First-principles data

Crystal	System	Method	Remark	Result
amorphous In-Ga-Zn oxide (In:Ga:Zn = 1:3:2)	O atom (bonded to 2 Ga and 1 Zn; 2.67 Å from the defect) at interstitial H (charge +1; as a hydroxyl; nearest metals Zn at 2.4 Å, In at 2.5 Å, In at 2.8 Å, Ga at 2.9 Å and Zn at 2.9 Å)	r²SCAN	not checked against measurements; a learned potential made the glass; without the cell's charged background, about 0.2 eV higher per unit of positive charge; with the core hole its sign may differ	initial-state oxygen 1s core-electron binding energy minus its mean value in the film without defects 0.36 eV; initial-state O 1s core-level binding energy shift relative to the same atom in the defect-free structure 0.00 eV
amorphous phase of In-Ga-Zn-O with 4:1:1 cation stoichiometry	O atom (neighbours In at 2.04 Å (which has 5 O), In at 2.08 Å (5 O), In at 2.11 Å (5 O)), pristine, quenched model 2	r²SCAN	not checked against measurements; a learned potential made the glass	initial-state oxygen 1s core-electron binding energy minus its mean value in the film without defects -0.13 eV
amorphous InGaZnO4 of low density (5.53 g/cm³)	O atom (bonded to 1 Ga and 2 Zn; to 1 Ga and 3 Zn without the defect; 3.80 Å from the defect) at interstitial H (charge -1; as H on metal; nearest metals Zn at 1.8 Å, In at 1.9 Å, Zn at 2.5 Å, Ga at 2.8 Å and In at 3.1 Å)	r²SCAN	not checked against measurements; a learned potential made the glass; usually not the lowest form at this charge; without the cell's charged background, about 0.2 eV higher per unit of positive charge; with the core hole its sign may differ	initial-state oxygen 1s core-electron binding energy minus its mean value in the film without defects 0.36 eV; initial-state O 1s core-level binding energy shift relative to the same atom in the defect-free structure -0.26 eV
amorphous phase of In-Ga-Zn-O with 1:2:1 cation stoichiometry	O atom (bonded to 3 Ga; 3.51 Å from the defect) at interstitial H (charge -1; as a hydroxyl; nearest metals Ga at 2.4 Å, In at 2.5 Å, Ga at 3.0 Å, In at 3.3 Å and Ga at 3.3 Å)	r²SCAN	not checked against measurements; a learned potential made the glass; metals trap two of the electrons, and in HSE06 such forms are almost never as stable as charge +1; includes a lasting rearrangement of the glass; without the cell's charged background, about 0.2 eV higher per unit of positive charge; with the core hole its sign may differ	initial-state oxygen 1s core-electron binding energy minus its mean value in the film without defects 0.34 eV; initial-state O 1s core-level binding energy shift relative to the same atom in the defect-free structure -0.03 eV